Calculated properties

compound  space group  functional  Sn-site bond length averaged over the 4 nearest neighbours [Å]
monoclinic ordered SnS0.5Te0.5Se  Cm, no. 8  r2SCAN+D3(BJ)  2.574
monoclinic SnGe5P6  Cm, no. 8  r2SCAN+D3(BJ)  2.533